reaction IrCp(CO)* → Ir(CO)* + (Cp)* on Ir(111) by RPBE//rev-vdW-DF2 → intrinsic activation energy of the surface step, from the adsorbed reactant 1.03 eV
the reaction Ru(CH2C(CH)CH2)(cymene)* → Ru(cymene)* + CH2C(CH)CH2* on Ru(0001), cymene: p-cymene by r2SCAN+rVV10//rev-vdW-DF2 (remark: the same calculation in rev-vdW-DF2 missed its lab check) → intrinsic activation energy of the surface step, from the adsorbed reactant 0.38 eV
Al(N(CH3)2)Br* → Al(N(CH3)2)* + Br* on the Al/Sc-terminated Al3Sc(111) surface by rev-vdW-DF2 (remark: this method missed its lab check) → intrinsic activation energy of the surface step, from the adsorbed reactant 0.40 eV
decomposition of adsorbed CCCCC to adsorbed CCCC and adsorbed atomic carbon on Al/Rh-terminated RhAl(110) by optB88-vdW//rev-vdW-DF2 (remark: the same calculation in rev-vdW-DF2 missed its lab check) → intrinsic activation energy of the surface step, from the adsorbed reactant 2.23 eV
decomposition step of surface-bound cyclic CH(SiCl3)CHCHCHCH to cyclic CH(SiCl2)CHCHCHCH plus adsorbed Cl on Ni/Si-terminated NiSi(111) by r2SCAN+rVV10//rev-vdW-DF2 (remark: the same calculation in rev-vdW-DF2 missed its lab check) → intrinsic activation energy of the surface step, from the adsorbed reactant 1.29 eV, transition-state energy referenced to the vapor-phase reactant -0.98 eV
reaction Rh(acac)(cod)* → Rh(cyclo[CH2CH2CHCHCH2CHCHCH])(acac)* + H* on Rh(111) precovered with 10.2 H per nm², 1.57 nm² cell, acac: acetylacetonate, cod: 1,5-cyclooctadiene by rev-vdW-DF2 (remark: this method missed its lab check on clean surfaces' barriers) → intrinsic activation energy of the surface step, from the adsorbed reactant 0.92 eV
the reaction Al(CH3)Cl* → Al(CH3)* + Cl* on Al-terminated Al3Ti(110) by r2SCAN+rVV10//rev-vdW-DF2 (remark: the same calculation in rev-vdW-DF2 missed its lab check; the top lies below the separated reactants or products) → intrinsic activation energy of the surface step, from the adsorbed reactant 0.25 eV
reaction Ru(cyclo[C(CHCH3)CHCHCHCH])* → Ru* + cyclo[C(CHCH3)CHCHCHCH]* on Al-terminated RuAl(100) precovered with 7.4 Al per nm², 1.07 nm² surface supercell by rev-vdW-DF2 (remark: this method missed its lab check on clean surfaces' barriers; a lower path, on which other bonds change too, may exist; only an estimate, as no saddle converged) → intrinsic activation energy of the surface step, from the adsorbed reactant 2.09 eV
CHCHCHCHCHCHCC* dissociation into CHCHCHCC* and CHCHCH* on Cu(111) by r2SCAN+rVV10//rev-vdW-DF2 (remark: the same calculation in rev-vdW-DF2 missed its lab check) → intrinsic activation energy of the surface step, from the adsorbed reactant 1.51 eV
splitting of chemisorbed C2H5 into adsorbed CH3CH and a hydrogen adatom on Si-terminated Mo3Si(110) by r2SCAN+rVV10//rev-vdW-DF2 (remark: the same calculation in rev-vdW-DF2 missed its lab check) → intrinsic activation energy of the surface step, from the adsorbed reactant 0.93 eV
the reaction Ti(NH2)Br4* → TiBr4* + NH2* on N/Ti-terminated TiN(100) by r2SCAN+rVV10//rev-vdW-DF2 (remark: the same calculation in rev-vdW-DF2 missed its lab check) → intrinsic activation energy of the surface step, from the adsorbed reactant 1.20 eV
fragmentation (CH3)2NNH2(a) → N(CH3)2(a) + NH2(a) on (10-11)-oriented ε-TaN with nitrogen termination by optB88-vdW//rev-vdW-DF2 (remark: the same calculation in rev-vdW-DF2 missed its lab check) → intrinsic activation energy of the surface step, from the adsorbed reactant 0.28 eV, transition-state energy referenced to the vapor-phase reactant -1.86 eV